Simulation summary

compound  symmetry  system  theory  result
IrF2I2  Cmmm  -  DFT-r2SCAN  electronic density of states near the Fermi level (within about 0.4 eV) 0.281 states/eV per atom
In$_4$S$_3$Si  P2/c  -  r²SCAN+D4  electronic density of states near the Fermi level (within about 0.4 eV) 0.229 states/eV per atom; total-energy difference E − E(ordered I4/mmm) 9.378 meV atom⁻¹
AgCuPd$_4$Sn$_2$  P4/nmm  -  DFT-PBEsol  electronic density of states near the Fermi level (within about 0.4 eV) 0.399 states/eV per atom
NiPtAuZn  P4/mmm  spins ferromagnetic  DFT-PBEsol  electronic density of states near the Fermi level (within about 0.4 eV) 0.923 states/eV per atom; spin polarisation of the electronic states near the Fermi level -16.13 %; largest local spin magnetic moment μ$_{spin}$ 0.245 μ_B
Sn$_2$V  Fddd  -  SCAN+rVV10  electronic density of states near the Fermi level (within about 0.4 eV) 0.641 states/eV per atom
HfNi$_3$P$_4$PdZr$_2$  Pm  -  BEEF-vdW  electronic density of states near the Fermi level (within about 0.4 eV) 0.337 states/eV per atom
CuAuLi8  I41/a  +0.5% biaxial strain in the (001) plane  DFT-PBEsol  electronic density of states near the Fermi level (within about 0.4 eV) 0.371 states/eV per atom; total energy per atom referenced to zero strain 0.098 meV atom⁻¹; direction-averaged in-plane stress σ$_{ip}$ (positive for tension) 0.164 GPa
O$_4$V$_2$Zn  R3m  without spin polarization  DFT-r2SCAN  electronic density of states near the Fermi level (within about 0.4 eV) 0.498 states/eV per atom